Calculated properties

Task: estimate the HSE result for Ag₂InGaTeSe₃ in P1, #1.
Answer: ΔHf -0.5 eV per atom

Task: estimate the r²SCAN result for ordered Ge₀.₆₂₅Si₀.₃₇₅ in P-43m, #215.
Answer: computed smallest direct gap 0.732 eV

Task: estimate the SevenNet-l3i5 (machine-learned potential) result for Ca₂Cd₃Se₄Te in Cm, #8.
Answer: average volume per atom 26 Å³ per atom

Task: estimate the HSE result for HfV₂AlIn₃ in Fmm2, #42.
Answer: computed Eg 0.0 eV

Task: estimate the BLYP result for gallium arsenate (GaAsO₄) in I-4, #82 (remark: doubtful).
Answer: mh* (harmonic average over directions) 4.133 m_e

Q: What does EAM (force field) give for Ti3Mo2 in R-3m (-1% biaxial strain in the (0001) plane) (remark: without LO-TO splitting)?
A: The highest-frequency Γ mode without LO–TO splitting is 293 cm⁻¹.

Task: estimate the DSH+SOC result for strontium aluminum niobate (Sr₂AlNbO₆) in I4/m, #87 (uniaxial strain ∥ [110]: +2.4%, transverse dimensions constant).
Answer: computed smallest direct gap 5.676 eV

Q: What does HISS give for V₂WIn in P4/mmm, #123 (constrained to the Ti₂WIn lattice) (remark: doubtful)?
A: The lowest optical-branch frequency at the BZ center (negative for an imaginary mode) is 122.1 cm⁻¹.